First-principles data

compound; symmetry; system; theory; remark; classical barrier for hole capture at charge state -2 (configuration-coordinate diagram) [eV]; Marcus barrier height for hole trapping at the defect with charge -2 [eV]
HfZrO4 (hafnium zirconium oxide); Pc, #7; Rh incorporated on the Hf sublattice, net magnetization 0 μB (q = -1), 1 μB (q = -2); r2SCAN meta-GGA; "the host also self-traps holes; such barriers missed their lab check, and real ones can be far lower"; 0.72; 0.49